First-principles data

At the r2SCAN+SOC level, the Y4PdZn2Al (10-10) surface [R-3m] (t_film = 5.7 Å) shows a density of states within about 0.2 eV of the Fermi level of 0.690 states/eV per atom.
At the hybrid DFT (HSE06) level, the (010) surface of MgPd3P [P21/m] (3.9 Å film) shows a density of states within about 0.2 eV of the Fermi level of 0.304 states/eV per atom.
At the DFT (r2SCAN) level, the Co4CuSe8 (001) surface [F-43m] (t_film = 4.9 Å) shows a density of states within about 0.2 eV of the Fermi level of 0.846 states/eV per atom.
At the r2SCAN-L level, MgLaAu4Zn2 [R-3m] shows a density of states within about 0.2 eV of the Fermi level of 0.426 states/eV per atom.
At the HSE03 level, the (110) surface of CaZrIr2 [P4/mmm] (6.8 Å film) shows a density of states within about 0.2 eV of the Fermi level of 0.495 states/eV per atom.
According to DFT (LDA), the (101) surface of Sr2Ag [I4/mcm] (15.8 Å film) (remark: doubtful) has a density of states within about 0.2 eV of the Fermi level of 0.767 states/eV per atom.
According to DFT (r2SCAN), the Ca2Pd2Au3 (001) surface [C2/m] (t_film = 19.2 Å) has a density of states within about 0.2 eV of the Fermi level of 0.318 states/eV per atom.
At the vdW-DF3-opt1 level, the TiMo11 (010) surface [Cmmm] (t_film = 19.9 Å) shows a density of states within about 0.2 eV of the Fermi level of 0.681 states/eV per atom.
According to BEEF-vdW, the ScTe (110) surface [P4/nmm] (t_film = 11.3 Å) has a density of states within about 0.2 eV of the Fermi level of 0.773 states/eV per atom.
According to r2SCAN+SOC, the Ca2VIr3 (10-10) surface [P6_3/mmc] (t_film = 9.5 Å) has a density of states within about 0.2 eV of the Fermi level of 0.748 states/eV per atom.
According to rMS-RPBEl, the TiTaMnIr (110) surface [F-43m] (t_film = 6.5 Å) has a density of states within about 0.2 eV of the Fermi level of 0.782 states/eV per atom.
According to DFT (r2SCAN), the (001) surface of NiNbO4 [C2/m] (18.4 Å film) has a density of states within about 0.2 eV of the Fermi level of 0.150 states/eV per atom, a spin polarisation near the Fermi level of 95.31 % and a largest spin moment on one atom of 1.174 μB.
At the r2SCAN+rVV10 level, the (100) surface of Ru4Ir4Ni [I4/mmm] (8.0 Å film) shows a density of states within about 0.2 eV of the Fermi level of 1.241 states/eV per atom.
At the DFT (r2SCAN) level, the (100) surface of Ta4MoC4 [I4/m] (6.9 Å film) shows a density of states within about 0.2 eV of the Fermi level of 0.481 states/eV per atom.
According to DFT (PBEsol), the Hf4AlP (101) surface [P4/mcc] (t_film = 6.1 Å) has a density of states within about 0.2 eV of the Fermi level of 0.978 states/eV per atom.
According to DFT (r2SCAN), the ordered Sn0.25Ge0.75 (11-20) surface [R-3] (t_film = 15.5 Å) has a density of states within about 0.2 eV of the Fermi level of 0.296 states/eV per atom.
According to optB86b-vdW, RuNi2Cu2 [R-3m] has a density of states within about 0.2 eV of the Fermi level of 0.859 states/eV per atom.
At the TM level, the (11-20) surface of SrMgAu2Ge2 [P-3m1] (8.9 Å film) (remark: doubtful) shows a density of states within about 0.2 eV of the Fermi level of 0.512 states/eV per atom.
According to DFT (r2SCAN), the NiBi4 (101) surface [P4/nbm] (t_film = 9.0 Å) (remark: doubtful) has a density of states within about 0.2 eV of the Fermi level of 0.459 states/eV per atom.
At the BEEF-vdW level, the Mg5Pd4Ni (110) surface [P4/mmm] (t_film = 8.5 Å) (remark: doubtful) shows a density of states within about 0.2 eV of the Fermi level of 0.388 states/eV per atom.
According to hybrid DFT (HSE06), the (110) surface of TiAgAl2 [P4mm] (8.4 Å film) has a density of states within about 0.2 eV of the Fermi level of 0.415 states/eV per atom.
At the MS2 level, the Te (110) surface [Pm-3m] (t_film = 8.9 Å) shows a density of states within about 0.2 eV of the Fermi level of 0.735 states/eV per atom.
According to hybrid DFT (HSE06), the (100) surface of YTi2Co2 [I4/mmm] (16.4 Å film) has a density of states within about 0.2 eV of the Fermi level of 0.634 states/eV per atom.
According to BEEF-vdW, the Mg2LaZn4 (100) surface [I4/mmm] (t_film = 3.5 Å) has a density of states within about 0.2 eV of the Fermi level of 1.001 states/eV per atom.